In experiments on Te (P3121), the cohesive energy is 46 kcal/mol (0 K). In experiments on Te (metallic, P3121), the density is 6.25 g/cm³ (293 K). tellurium in No. 139 was studied in PBE, where its density equals 5.36 g/cc, its formation energy with respect to competing phases equals 166 meV per atom, its E_coh per atom equals 2.25 eV/atom and its density of states at the Fermi level equals 0.72 per eV per atom.
NaMnF₄ in No. 148 was studied in PBE, where its density equals 2.89 g/cc, its formation energy with respect to competing phases equals 43 meV per atom and its E_coh per atom equals 4.17 eV/atom.
Within r2SCAN, SrCr2UO6 in Pmn21 is found to have a density of 7.58 g/cc, a formation energy with respect to competing phases of 26 meV per atom and an E_coh per atom of 6.08 eV/atom.
Cu3O4 in Fm-3m (no spin) was studied in r2SCAN, where its density equals 4.84 g/cc, its E_coh per atom equals 3.78 eV/atom and its density of states at the Fermi level equals 0.56 per eV per atom.
Within r2SCAN, Sr2Cu3O5 in Cmmm is found to have a density of 5.63 g/cc and an E_coh per atom of 4.65 eV/atom.
Within PBE, calcium imide in No. 11 is found to have a density of 2.64 g/cc and an E_coh per atom of 3.92 eV/atom.
Gd₂In in No. 194 was studied in PBE, where its density equals 8.13 g/cc, its formation energy with respect to competing phases equals -13 meV per atom, its E_coh per atom equals 3.62 eV/atom and its density of states at the Fermi level equals 0.93 per eV per atom.
BeMnF₄ in No. 63 was studied in r2SCAN+U, where its density equals 3.26 g/cc and its formation energy with respect to competing phases equals 25 meV per atom.
antimony(III) oxide fluoride in No. 113 was studied in PBE, where its density equals 5.53 g/cc, its formation energy with respect to competing phases equals 90 meV per atom and its E_coh per atom equals 4.01 eV/atom.
Mg13Ni4Sn in Immm was studied in r2SCAN, where its density equals 3.24 g/cc, its E_coh per atom equals 2.53 eV/atom and its density of states at the Fermi level equals 0.438 per eV per atom.
cubic antiperovskite Ca₃GeO was studied in PBE, where its density equals 3.26 g/cc, its formation energy with respect to competing phases equals -12 meV per atom, its E_coh per atom equals 4.08 eV/atom and its density of states at the Fermi level equals 0.00 per eV per atom.
Experimentally, Li3PO4 (Pmn21) has a density of 2.46 g/cm³ (lithiophosphate, measured specific gravity). beta-lithium orthophosphate was studied in PBE, where its density equals 2.41 g/cc, its formation energy with respect to competing phases equals -137 meV per atom and its E_coh per atom equals 5.00 eV/atom.
LiCo₂AsO₆ in No. 12 (non-spin-polarized) was studied in r2SCAN+U, where its density equals 4.89 g/cc.
La2Ni11Sn6 in R-3m was studied in r2SCAN, where its density equals 8.78 g/cc, its formation energy with respect to competing phases equals 170 meV per atom, its E_coh per atom equals 4.33 eV/atom and its density of states at the Fermi level equals 0.64 per eV per atom.
Li₄Mn₂ZnGeAs₂ in No. 44 was studied in r2SCAN, where its density equals 4.21 g/cc, its formation energy with respect to competing phases equals 85 meV per atom, its E_coh per atom equals 2.88 eV/atom and its density of states at the Fermi level equals 0.10 per eV per atom.
Within r2SCAN+U, MnPd₂F₆ in No. 136 is found to have a density of 5.13 g/cc.
Rb₂NpO₄ in No. 139 was studied in PBE, where its density equals 5.82 g/cc, its formation energy with respect to competing phases equals -108 meV per atom and its E_coh per atom equals 5.20 eV/atom.
Within r2SCAN+rVV10, BiBeCl₅ in No. 14 is found to have a density of 3.60 g/cc, a formation energy with respect to competing phases of 38 meV per atom and an E_coh per atom of 3.25 eV/atom.
KPbNbTcO₆ in No. 99 was studied in r2SCAN+rVV10, where its density equals 7.01 g/cc, its formation energy with respect to competing phases equals -8 meV per atom and its E_coh per atom equals 5.66 eV/atom.
Within r2SCAN, HfZr₂W₆ in No. 141 is found to have a density of 14.68 g/cc, a formation energy with respect to competing phases of 0 meV per atom, an E_coh per atom of 7.43 eV/atom and a density of states at the Fermi level of 0.37 per eV per atom.
Within r2SCAN+rVV10, CsAg2Te2 in I4/mmm is found to have a density of 6.34 g/cc, a formation energy with respect to competing phases of 30 meV per atom, an E_coh per atom of 2.93 eV/atom and a density of states at the Fermi level of 0.44 per eV per atom.
Within r2SCAN, Cs₃GeF₇ in No. 127 is found to have a density of 4.60 g/cc, a formation energy with respect to competing phases of -7 meV per atom and an E_coh per atom of 4.09 eV/atom.
Y₂Rh₂B in No. 15 (non-spin-polarized) was studied in r2SCAN, where its density equals 7.26 g/cc, its E_coh per atom equals 5.70 eV/atom and its density of states at the Fermi level equals 0.37 per eV per atom.
Within r2SCAN+rVV10, Ir₃Se₃BrCl₂ in No. 2 is found to have a density of 8.26 g/cc and an E_coh per atom of 4.34 eV/atom.